{"formula": "TlMnMoO6", "sg": "P312", "xc": "HSE", "max. abs. magnetic moment per Mn atom (within atomic spheres) [μB]": 2.73}